Simulation summary

Crystal; Symmetry; System; Method; Remark; Defect formation enthalpy ΔHf [eV]
Ti-Cu-Al compound TiCuAl6; P4/mmm, #123; neutral B_i defect, 32-atom supercell, referenced to the pure elements; DFT-LDA; doubtful: it includes the strain energy of another functional's geometry; 0.52
Hf-Ir-Pt compound Hf2Ir5Pt; Pbam, #55; neutral V_Ir defect (site 3 of 3), 32-atom supercell, referenced to the pure elements; GGA-PBEsol; -; 3.03